Simulation summary

With PBE0-D3(BJ)/SMD//B3LYP-D4, we obtain for the formation of H2O and SiH(OH)2(OSiH3) from H2O2 and SiH(OH)2(SiH3) in aqueous solution (undissociated molecules at 1 mol/L in pure water, no explicit solvent) (remark: checked against only a few measurements) a Gibbs free energy of reaction at 25 °C of -523.3 kJ/mol.

With r2SCAN+rVV10, we obtain for wurtzite Al0.75Sc0.25N with In on 16.7% of the cation sites (stress-free, one quasi-random Al28Sc12In8N48 cell, single domain) (remark: this method missed its lab check) a piezoelectric charge constant d33 of 13.1 pm/V, a piezoelectric charge constant d31 of -5.2 pm/V, a piezoelectric charge constant d15 of -3.6 pm/V and a d33,f with in-plane substrate clamping, along c of 7.89 pm/V.

Calculations on Sc4Ir7Si6 (space group Im-3m) (r2SCAN structure) with LAK + Boltzmann transport with a constant mean free path (remark: not checked against measurements) yield a three-axis average of the transverse orbital MR at a field-mean free path product of 100 T nm of 0.58 %, a three-axis average of the transverse orbital MR at a field-mean free path product of 1000 T nm of 20 %, an orbital Δρ∥/ρ0 averaged over three axes at Bℓ = 100 T·nm of 0.40 % and an orbital Δρ∥/ρ0 averaged over three axes at Bℓ = 1000 T·nm of 13 %.

With LAK on r2SCAN geometries, we obtain for an O vacancy (charge +1; the missing O was bonded to 3 Ga; nearest metals Ga at 1.8 Å, Ga at 2.2 Å, Ga at 2.4 Å, Ga at 3.4 Å and Ga at 3.5 Å) in In-Ga-O in the amorphous phase (In:Ga at. ratio 1:5) (remark: not checked against measurements; a learned potential made the glass; this form is never the stable one in HSE06) an RMS field spread σB of the whole In, Ga and H EPR hyperfine pattern about its center of gravity of 52.1 mT, a standard deviation of the full EPR spectrum due to In, Ga and H hyperfine splittings excluding the largest-contributing nucleus of 26.7 mT and a spin PR (fraction of the ~180-atom supercell) of 0.043.

With DD-r2SCAN, we obtain for Va(Zn)-Si(Zn) in wurtzite ZnO (in its lowest form at each charge) (remark: not checked against measurements) a minimum principal component of the elastic dipole tensor for q = 0 (positive = expansive) of -4.3 eV, an intermediate eigenvalue of the elastic dipole tensor in charge state 0 (positive for lattice expansion) of -3.4 eV and a highest principal component of the elastic dipole tensor, P_max (charge state 0, positive for expansion of the host) of -0.9 eV.

With BEEF-vdW on rescaled rev-vdW-DF2 geometries, we obtain for Rh in place of one Ni atom 0.2 Å below the Al/Ni-terminated NiAl(110) surface (remark: the same calculation in rev-vdW-DF2 missed its lab check on pure metals) a formation energy of substitutional Rh on the Ni site, referenced to solid Rh and ferromagnetic solid Ni of -0.75 eV and a segregation energy relative to the equivalent site 4.2 Å below the surface (negative if this site is favored) of -0.12 eV.

With HSE06 on r2SCAN geometries, we obtain for an In atom (bonded to 5 O; to 6 O without the defect; 2.72 Å from the defect) at an O vacancy (charge 0; the missing O was bonded to 2 In and 1 Ga; nearest metals Ga at 1.5 Å, In at 1.7 Å, In at 2.7 Å, Ga at 3.1 Å and Ga at 3.2 Å) in In-Ga-O in the amorphous phase (In:Ga at. ratio 1:1) (remark: such values missed their lab check, which had only other elements; a learned potential made the glass) a QCC C_Q for In-115 of 351 MHz.

Calculations on HfCl4 adsorbed on a full inhibitor layer of 3-hexyne (bound by hexyne + H* → C6H11*; 2.8 per nm²), less one molecule per cell, on Cu2O(100) model of the Cu native oxide, with 5.6 bridging OH sites per nm² (1.43 nm² cell) with transition-state theory on rev-vdW-DF2//r2SCAN+rVV10 (remark: not checked against measurements; with estimated vibrations) yield an activation energy of non-dissociative desorption at 250 °C (Arrhenius) of 0.96 eV, a base-10 logarithm of the rate constant for desorption of the intact molecule in s⁻¹ at 150 °C of 5.6, a base-10 logarithm of the rate constant for desorption of the intact molecule in s⁻¹ at 250 °C of 7.9 and a base-10 logarithm of the rate constant for desorption of the intact molecule in s⁻¹ at 350 °C of 9.3.

With ωB97M-V without VV10//ωB97X-D3(BJ), we obtain for gaseous FeF (name: iron monofluoride) (remark: a ground state's spin is unsure) a μ_tot of 2.18 D.

With CCSD(T)//PBE0-D3(BJ), we obtain for the gas-phase reaction CoCp(C2H4)2 → CoCp(C2H4) + C2H4 (remark: a large T1 diagnostic) a bond dissociation enthalpy at 298 K of 118.6 kJ/mol.

Calculations on the etch step (*O)3Si(OH) + HF(g) + NH3(g) → (*O)2SiF(OH) + *OH + NH3(g) (HF breaking the Si-O back bond, with NH3 as the proton's relay) on α-cristobalite SiO2(101) with a single-silanol density of 4.9 × 10^14 cm⁻² (1.63 nm² cell) with r2SCAN+rVV10 yield a Si-F distance of the newly formed bond in the product of 1.59 Å and an O-H distance of the newly formed bond in the product of 0.96 Å.

Calculations on the reaction AlH(N(CH3)2)2* → Al(N(CH3)2)2* + H* on Al/Rh-terminated RhAl(110) with rev-vdW-DF2 (remark: this method missed its lab check) yield a reaction barrier measured from the adsorbed reactant of 0.22 eV and an apparent activation barrier, referenced to the gas-phase reactant of -3.14 eV.

With DD-r2SCAN, we obtain for Va(N)-In(Ga) in wurtzite GaN (space group P63mc) (net spin 0 μB at charge +3 and 1 μB at charge +2) a (3+/2+) thermodynamic transition level above the valence band edge of 0.25 eV and a (3+/2+) thermodynamic transition level below the conduction band edge of 3.44 eV.

Calculations on an In atom (bonded to 5 O at 2.09 to 2.18 Å) (the lower in coupling of 2 such) in amorphous In-Ga-Zn oxide (In:Ga:Zn = 2:1:2) (defect-free, quenched sample 3) with r2SCAN with semicore states (remark: such values missed their lab check, which had only other elements; a learned potential made the glass) yield a QCC C_Q for In-115 of 198 MHz.

Calculations on Ta (space group Im-3m) (under a constant hydrostatic pressure of 4 GPa, in tension along [100], other stresses relaxed, stress and strain counted from the hydrostatic state) with r2SCAN yield a length of the most stretched Ta–Ta bond at 20% tensile strain of 3.938 Å.

Calculations on a Pbcn Hf0.5Zr0.5O2 (001) slab in vacuum (6 cation layers) (indexed on a 5.0 × 5.7 × 5.2 Å cell, Hf and Zr in alternate planes, with 1 H2O taken up on each face per 28 Å² cell) with r2SCAN on r2SCAN+rVV10 geometries (remark: the same calculation in r2SCAN+rVV10 missed its lab check) yield a surface energy σ (mean of both faces, relative to the crystal and free H2O at 0 K) of 0.70 J m⁻² and a ΔE_ads per H2O vs. the bare slab (exothermic if negative) of -1.794 eV.

With r2SCAN, we obtain for the titanium vacancy at the silicon-terminated (111) face of TiSi2 in the C54 structure (ideal cut, with a the shortest axis and c the longest) (remark: not checked against measurements; uses lower magnetic states in which it wasn't relaxed; another, rearranged cut of this plane is lower) an E_f^eff at 300 °C (relative to stoichiometric bulk) of 1.12 eV.

With harmonic transition-state theory on RPBE//rev-vdW-DF2, we obtain for acac* + N2H4* → Hacac* + NH2NH* on Ni(111) (Hacac: acetylacetone (enol), acac: acetylacetonate) a log10 of the forward rate constant in site⁻¹ s⁻¹ at 200 °C and unit coverages of 7.5, a log10 of the forward rate constant in site⁻¹ s⁻¹ at 300 °C and unit coverages of 8.4, a log10 of the forward rate constant in site⁻¹ s⁻¹ at 400 °C and unit coverages of 8.9 and a log10 of the reverse rate constant in s⁻¹ at 300 °C, per site at unit coverages of 7.6.

With PBE0-D3(BJ)//ωB97X-D3(BJ), we obtain for the gas-phase ion-pair formation e⁻ + Si(iPr)F3 → Si(iPr)F2⁺ + F⁻ + e⁻ (remark: not checked against measurements) a thermochemical reaction threshold ΔE(0 K) of 10.98 eV.

With scalar-relativistic r2SCAN, we obtain for a free pair of neutral strontium and thallium atoms (lowest electronic state found, classical scattering by the repulsive part of the potential, by centre-of-mass energy) (remark: not checked against measurements) a momentum-transport cross section for collisions at 100 eV of 5.64 Å², a momentum-transport cross section for collisions at 300 eV of 3.54 Å², a momentum-transport cross section for collisions at 1000 eV of 2.02 Å² and a momentum-transport cross section for collisions at 3000 eV of 1.11 Å².

Calculations on iPrOH adsorbed on bare Co(0001) (coverage 1.19 per nm², intact) with r2SCAN+rVV10 (remark: this method missed its lab check) yield an Ead (negative values indicate attraction to the surface) of -0.84 eV.

Calculations on the reaction Ru(EtCp)(dmpd)* + O* → Ru(cyclo[C(CHCH3)CHCHCHCH])(dmpd)* + OH* on Ru(10-11) (dmpd: 2,4-dimethylpentadienyl) with optB88-vdW//rev-vdW-DF2 (remark: this method puts whole depositions too far uphill; close to its periodic image, so may depend on the cell's size) yield an energy of reaction with all species adsorbed separately of -2.31 eV.

With PW6B95-D3(BJ)//ωB97X-D3(BJ), we obtain for the gas-phase oxidative addition Rh(acac) + Si2H6 → Rh(SiH3)2(acac) (acac: acetylacetonate) (remark: the same calculation in ωB97M-V missed its lab check on transition metals' reaction enthalpies; a ground state's spin is unsure; a species has a lower, rearranged form; the bond is only partly broken in the product) a molar reaction enthalpy ΔrH at T = 298 K of -229.1 kJ/mol.

Calculations on a C atom (bonded to 2 C and N) of intact adsorbed aniline on amorphous Al2O3 with 7.2 F per nm² (coverage 0.90 per nm²) with r2SCAN+rVV10 (remark: one small patch, and a learned potential made the glass; the surface is metastable, as it has a lower form; a bond of the surface opens) yield a r(C-C) of 1.39 Å, a carbon–nitrogen bond length of 1.45 Å and a vertical distance above the highest heavy atom of the adsorbate-free surface of 0.5 Å.